Simulation summary

The etch step (*Ge)(*GeH)GeF2 + HCl(g) → (*Ge)GeClF2 + *GeH2 (HCl breaking the Ge-Ge chain bond; once the site has reacted with 1 HF) on (110) surface of germanium with every outermost atom terminated by a single hydrogen atom (cell area 1.36 nm²) was studied in r²SCAN+rVV10, where its r(Ge–Cl) (newly formed bond, product) equals 2.20 angstrom and its r(Ge–H) (newly formed bond, product) equals 1.54 angstrom.